* amorphous SiO2 with 4.1 OH/nm², MoCl5 adsorbed on a full inhibitor layer of acetic acid (bound by AcOH + OH* → C2H3O2* + H2O; 3.4 per nm²), 1.45 nm² supercell: transition-state theory on rev-vdW-DF2//r²SCAN+rVV10 (remark: not checked against measurements; one patch of a glass that a learned potential made; the slab has a lower form; with estimated vibrations) Arrhenius activation energy of molecular desorption (400 °C) 0.93 eV, log10 of the rate constant of molecular desorption in s⁻¹ (250 °C) 8.5, log10 of the rate constant of molecular desorption in s⁻¹ (400 °C) 10.6, log10 of the rate constant of molecular desorption in s⁻¹ (550 °C) 11.8
* clean (110) facet of Mo, MoO2Cl2 adsorbed on a full inhibitor layer of butanal (bound by butanal → C4H7O* + ½ H2; 5.9 per nm²), 1.54 nm² supercell: transition-state theory on r²SCAN+rVV10 (remark: not checked against measurements; it binds more strongly between the inhibitors; the adsorbed precursor is ionized, so this holds only at about one per cell; with estimated vibrations) Arrhenius activation energy of molecular desorption (400 °C) 0.59 eV, log10 of the prefactor of molecular desorption in s⁻¹ (400 °C) 16.4, log10 of the rate constant of molecular desorption in s⁻¹ (250 °C) 10.7, log10 of the rate constant of molecular desorption in s⁻¹ (400 °C) 12.0, log10 of the rate constant of molecular desorption in s⁻¹ (550 °C) 12.8
* clean (110) facet of W, MoOCl4 adsorbed on a full inhibitor layer of butylphosphonic acid (bound by BuPO3H2 → PC4H10O3* + ½ H2; 5.4 per nm²), 1.48 nm² supercell: transition-state theory on optB88-vdW//r²SCAN+rVV10 (remark: not checked against measurements; each molecule is taken to wait as the bound ion; the adsorbed precursor is ionized, so this holds only at about one per cell; with estimated vibrations) Arrhenius activation energy of molecular desorption (400 °C) 2.09 eV, log10 of the rate constant of molecular desorption in s⁻¹ (250 °C) -3.6, log10 of the rate constant of molecular desorption in s⁻¹ (400 °C) 0.9, log10 of the rate constant of molecular desorption in s⁻¹ (550 °C) 3.7
* amorphous Al2O3 with 7.2 OH per nm², MoO2Cl2 adsorbed on a full inhibitor layer of methanesulfonic acid (bound by MeSO3H + OH* → CH3SO3* + H2O; 3.6 per nm²), less one molecule per cell,, 1.11 nm² cell: transition-state theory on r²SCAN+rVV10 (remark: not checked against measurements; one patch of a glass that a learned potential made; the slab has a lower form; with estimated vibrations) Arrhenius activation energy of molecular desorption (400 °C) 1.28 eV, log10 of the prefactor of molecular desorption in s⁻¹ (400 °C) 17.6, log10 of the rate constant of molecular desorption in s⁻¹ (250 °C) 5.3, log10 of the rate constant of molecular desorption in s⁻¹ (400 °C) 8.0, log10 of the rate constant of molecular desorption in s⁻¹ (550 °C) 9.7
* a-Ta2O5 slab with 4.7 OH per nm² following Mo(CO)6 → Mo(CO)5(ads) + CO(g), H2 adsorbed, 1.27 nm² supercell: transition-state theory on rev-vdW-DF2//r²SCAN+rVV10 (remark: not checked against measurements; one patch of a glass that a learned potential made; the slab has a lower form) Arrhenius activation energy of molecular desorption (250 °C) 0.01 eV, log10 of the rate constant of molecular desorption in s⁻¹ (150 °C) 12.5, log10 of the rate constant of molecular desorption in s⁻¹ (250 °C) 12.6, log10 of the rate constant of molecular desorption in s⁻¹ (350 °C) 12.6, log10 of the rate constant of molecular desorption in s⁻¹ (450 °C) 12.6
* a-Si3N4 with 4.3 NH2/nm² and 4.3 NH/nm², bis(cyclopentadienyl)dimethylhafnium adsorbed on a full inhibitor layer of acetic acid (bound by AcOH + NH2* → C2H3O2* + NH3; 4.3 per nm²), less one molecule per cell,, 1.16 nm² supercell: transition-state theory on optB88-vdW//r²SCAN+rVV10 (remark: not checked against measurements; one patch of a glass that a learned potential made; the slab has a lower form; with estimated vibrations) Arrhenius activation energy of molecular desorption (250 °C) 1.01 eV, log10 of the rate constant of molecular desorption in s⁻¹ (150 °C) 5.7, log10 of the rate constant of molecular desorption in s⁻¹ (250 °C) 8.0, log10 of the rate constant of molecular desorption in s⁻¹ (350 °C) 9.6
* clean (0001) facet of Ru, bis(ethylcyclopentadienyl)ruthenium adsorbed on a full inhibitor layer of methanethiol (bound by MeSH → CH3S* + ½ H2; 6.3 per nm²), 1.57 nm² supercell: transition-state theory on optB88-vdW//r²SCAN+rVV10 (remark: not checked against measurements; with estimated vibrations) Arrhenius activation energy of molecular desorption (250 °C) 0.57 eV, log10 of the rate constant of molecular desorption in s⁻¹ (150 °C) 11.4, log10 of the rate constant of molecular desorption in s⁻¹ (250 °C) 12.8
* clean (100)-oriented TiN surface, RuO4 adsorbed on a full inhibitor layer of HCOOH (bound by HCOOH → CHO2* + ½ H2; 5.6 per nm²), 1.78 nm² supercell: transition-state theory on rev-vdW-DF2//r²SCAN+rVV10 (remark: not checked against measurements; its electronic state is in doubt; the adsorbed precursor is ionized, so this holds only at about one per cell; with estimated vibrations) Arrhenius activation energy of molecular desorption (250 °C) 0.63 eV, log10 of the rate constant of molecular desorption in s⁻¹ (150 °C) 7.9, log10 of the rate constant of molecular desorption in s⁻¹ (250 °C) 9.3, log10 of the rate constant of molecular desorption in s⁻¹ (350 °C) 10.3
* Cu2O(100) surface bearing 5.6 bridging OH groups per nm², representing the native oxide of copper, tetraisopropoxohafnium adsorbed, 1.43 nm² supercell: transition-state theory on HSE06-D3(BJ)//r²SCAN+rVV10 (remark: not checked against measurements; crowded by its periodic images; includes a rearrangement of the surface) Arrhenius activation energy of molecular desorption (250 °C) 1.66 eV, log10 of the rate constant of molecular desorption in s⁻¹ (150 °C) 2.8, log10 of the rate constant of molecular desorption in s⁻¹ (250 °C) 6.6, log10 of the rate constant of molecular desorption in s⁻¹ (350 °C) 9.2, log10 of the rate constant of molecular desorption in s⁻¹ (450 °C) 11.0
* amorphous HfO2 with 6.7 OH/nm², (cyclopentadienyl)tris(dimethylamido)hafnium adsorbed on a full inhibitor layer of 3-hexyne (bound by hexyne + H* → C6H11*; 2.5 per nm²), 1.19 nm² supercell: transition-state theory on r²SCAN+rVV10 (remark: not checked against measurements; one patch of a glass that a learned potential made; with estimated vibrations) Arrhenius activation energy of molecular desorption (250 °C) 0.66 eV, log10 of the prefactor of molecular desorption in s⁻¹ (250 °C) 19.1, log10 of the rate constant of molecular desorption in s⁻¹ (150 °C) 11.3, log10 of the rate constant of molecular desorption in s⁻¹ (250 °C) 12.8
* amorphous TiO2 with 4.1 OH/nm², tricarbonyl(trimethylenemethane)ruthenium adsorbed on a full inhibitor layer of bis(dimethylamino)dimethylsilane (bound by SiMe2(NMe2)2 + H* → SiC4H12N* + C2H7N; 2.0 per nm²), less one molecule per cell,, 1.46 nm² supercell: transition-state theory on rev-vdW-DF2//r²SCAN+rVV10 (remark: not checked against measurements; one patch of a glass that a learned potential made; with estimated vibrations) Arrhenius activation energy of molecular desorption (250 °C) 0.50 eV, log10 of the rate constant of molecular desorption in s⁻¹ (150 °C) 11.6, log10 of the rate constant of molecular desorption in s⁻¹ (250 °C) 12.8
* clean (111) facet of Cu, RuO4 adsorbed on a full inhibitor layer of methanethiol (bound by MeSH → CH3S* + ½ H2; 6.1 per nm²), less one molecule per cell,, 1.48 nm² supercell: transition-state theory on optB88-vdW//r²SCAN+rVV10 (remark: not checked against measurements; the inhibitors move aside, over an unknown barrier; with estimated vibrations) Arrhenius activation energy of molecular desorption (250 °C) 2.38 eV, log10 of the rate constant of molecular desorption in s⁻¹ (150 °C) -11.3, log10 of the rate constant of molecular desorption in s⁻¹ (250 °C) -5.9, log10 of the rate constant of molecular desorption in s⁻¹ (350 °C) -2.2
* model native oxide of Mo: a-MoO3, 4.1 OH nm⁻², MoOF4 adsorbed, 1.46 nm² supercell: transition-state theory on ωB97M-V//r²SCAN+rVV10 (remark: not checked against measurements; one patch of a glass that a learned potential made) Arrhenius activation energy of molecular desorption (250 °C) 0.81 eV, log10 of the rate constant of molecular desorption in s⁻¹ (150 °C) 7.2, log10 of the rate constant of molecular desorption in s⁻¹ (250 °C) 9.1, log10 of the rate constant of molecular desorption in s⁻¹ (350 °C) 10.3, log10 of the rate constant of molecular desorption in s⁻¹ (450 °C) 11.2
* AlN(0001) with a mixed 3:1 NH2:NH3 termination, one group on every top Al atom, bis(cyclopentadienyl)ruthenium adsorbed, 1.00 nm² supercell: transition-state theory on ωB97M-V//r²SCAN+rVV10 (remark: not checked against measurements; the polar slab has an unscreened field) Arrhenius activation energy of molecular desorption (250 °C) 0.53 eV, log10 of the rate constant of molecular desorption in s⁻¹ (150 °C) 9.8, log10 of the rate constant of molecular desorption in s⁻¹ (250 °C) 11.1, log10 of the rate constant of molecular desorption in s⁻¹ (350 °C) 11.9, log10 of the rate constant of molecular desorption in s⁻¹ (450 °C) 12.4